compound & system & functional & remark & bond length Br-Si [Å] & bond length Br-Al (to the surface) [Å] & height above the adsorbate-free surface's top heavy atom [Å] \\
\hline
bare (110) face of NiAl & Br atom (in Br3Si; bonded to Si, and to Al of the surface) of reacted SiBr4 (split into Br3Si (on Al and Ni) and Br (on Al and Ni)), adsorbate coverage of 1.08 per nm² & r2SCAN+rVV10 & other products may be lower & 2.34 & 2.80 & 2.9 \\